With r²SCAN, we obtain for the (310) surface of In3(PO4)2 (space group I-43d) (remark: may be polar) a surface formation energy of 0.87 J/m².
Calculations on a (010) slab of Y$_2$Mn$_2$B$_7$C (space group Pmc2$_1$, No. 26) with r²SCAN yield a surface formation energy of 1.99 J/m².
With r²SCAN+rVV10, we obtain for the (111) surface of Mg2InO2(BO3) (space group Pbam) a surface formation energy of 1.55 J/m².
With r²SCAN, we obtain for a (210) slab of L21 Ru$_2$NbAl a surface formation energy of 3.11 J/m².
Calculations on a (101)-oriented Ba10CuB5N12 surface (space group P4_2/mnm, #136) with r²SCAN (remark: may be polar) yield a surface formation energy of 0.71 J/m².
Calculations on a (21$\bar{3}$0) slab of ordered Mg$_{0.75}$Zn$_{0.25}$O (space group P6$_3$mc, No. 186) with r²SCAN yield a surface formation energy of 1.44 J/m².
With r²SCAN, we obtain for a (112) slab of LaRu$_2$ZnP (space group P4/nmm, No. 129) a surface formation energy of 1.43 J/m².
Calculations on a (010) slab of ZnGa$_2$Cl$_4$ (space group P2$_1$/c, No. 14) with r²SCAN+rVV10 yield a surface formation energy of 0.20 J/m².
Calculations on a (100) slab of Li$_3$Ti$_3$V$_5$Co$_8$Si$_8$ (space group Pmm2, No. 25) (ISPIN = 1) with r²SCAN (remark: may be polar) yield a surface formation energy of 2.51 J/m².
Calculations on the (111) surface of Rh3Sn (space group Pm-3m) with r²SCAN yield a surface formation energy of 1.41 J/m².
With r²SCAN, we obtain for the (2-1-13) surface of MgZnSi2O6 (space group R3) a surface formation energy of 1.28 J/m².
Calculations on a (01$\bar{1}$2) slab of Ni$_2$Ga$_2$Al (space group P$\bar{3}$m1, No. 164) (ISPIN = 1) with r²SCAN yield a surface formation energy of 1.75 J/m².